| compound | symmetry | functional | result |
|---|---|---|---|
| NaAgGeO3 | Pmm2 | DFT-PBE | electron band mass 0.32 m_e |
| CuScOS | Pmm2 | PBE0 | calculated band gap Eg 1.95 eV |